Calculated properties

Task: estimate the r²SCAN on r²SCAN+rVV10 geometries result for a surface Ru atom (bonded to 9 Ru, and to O of the adsorbate; level with the adsorbate-free surface's top heavy atom; one of 3 alike) beside the adsorbed product of the step Cu(acac)2 → Cu(acac)* + acac* on clean Ru(0001) (coverage 0.99 per nm²) (remark: the product may have lower forms).
Answer: Bader charge of Ru (ground state) 0.18 e, Bader charge of Ru (with the core hole, counting its charge) -0.12 e and range of the initial-state Ru 3d5/2 shifts over the like atoms (highest less lowest) 0.07 eV

Q: What does DD-r²SCAN + one-dimensional multiphonon theory with HSE06 coupling give for a Ga substitutional on Hf in ordered Hf0.5Zr0.5O2 [No. 7] (net spin 0 μB at charge -1 and 1 μB at charge -2) (remark: one charge is never the lowest (negative U); from an extrapolated curve; such values missed their lab check badly, and real capture can be far faster)?
A: The direct multiphonon capture cross-section at 300 K (electron capture at charge -1) is 5.4e-19 cm².